compound  symmetry  system  theory  remark  result
CdHg3TeSe3  Cm, no. 8  -  DFT-LDA  -  E_f -0.26 eV per atom
Li2CdCl2Br2  Cmmm, no. 65  using the Li2MgCl2Br2 cell parameters  PBE0  -  theoretical direct gap Eg,dir 5.201 eV
Ba2PdAgC  P4/mmm, no. 123  -  MACE-MPA-0 (machine-learned potential)  -  C44 9.35 GPa; VRH Poisson's ratio 0.311; speed of sound (longitudinal, polycrystalline) 3.322 km s⁻¹; polycrystalline shear wave velocity 1.738 km s⁻¹; ΘD (elastic) 189.3 K
RbCrS2  R3m, no. 160  (10-10)-plane biaxial strain: -1%  revTPSS  -  largest atomic spin magnetic moment 2.993 Bohr magnetons
ordered Ga0.75Al0.25N  R3m, no. 160  -  r2SCAN meta-GGA  -  lowest ω_opt(Γ) (< 0 if imaginary) 107.8 cm^-1; average lattice thermal conductivity at 300 K 128.0 W/(m·K); κph(300 K) perpendicular to the c axis 148.3 W/(m·K); average lattice thermal conductivity of the isotopically pure crystal at 300 K 144.2 W/(m·K)
ZrTiS4  P-3m1  -2.25% biaxial strain in the (0001) plane  r2SCAN+rVV10  -  V/N 20.3 Å³/atom
BaSrNCl  R3m, no. 160  -  DFT-LDA  -  theoretical bandgap energy 1.46 eV
TiRuIrIn  F-43m, no. 216  -  PET-OMAD-S (machine-learned potential)  -  speed of sound (longitudinal, polycrystalline) 5.288 km s⁻¹; polycrystalline shear wave velocity 2.838 km s⁻¹; ΘD (elastic) 380.6 K
TaNb2C3  P4/nmm, no. 129  -  r2SCAN meta-GGA  -  electronic density of states near the Fermi level (within about 0.4 eV) 0.320 states/eV per atom
Sc3BiSeTe5  Cm, no. 8  -  DFT-LDA  doubtful  CBM effective mass 0.64 m₀
Cd3Mg2Te5  R3m  -  PET-MAD-S 1.6+D3(BJ) (machine-learned potential)  -  E_f -0.75 eV per atom
half-Heusler HfPtGe  F-43m  at 15 GPa  HSE06 hybrid DFT  -  theoretical bandgap energy 1.71 eV
Ba2AgAuAs2  P-6m2, no. 187  -  r2SCAN+SOC  -  E_f -1.02 eV per atom
Ag3TaSe4  P-43m  -  DFT (PBEsol)  -  static relative permittivity 6.1
Al4N3Sb  Pm, no. 6  -  AM05  -  electronic density of states near the Fermi level (within about 0.2 eV) 0.210 states/eV per atom
Si5C  I-4m2, no. 119  (001)-plane biaxial strain: +2.25%  OFR2  -  theoretical bandgap energy 0.00 eV